First-principles data

When the vacancy–C complex (VN–CN) in beta-Si3N4 (on N bonded to 3 Si at 1.74 Å on average and N bonded to 3 Si at 1.74 Å on average, magnetization 0 μB per cell at charge -2 and 1 μB per cell at charge -3) is calculated with r²SCAN (remark: the pair isn't bound at some charges; such barriers missed their lab check, and real ones can be far lower), the ΔE_b for electron capture, q = -2 (classical, from potential energy curves along the configuration coordinate) is 0.16 eV and the ΔE_b for e⁻ capture (Marcus), initial charge state -2 is 0.15 eV.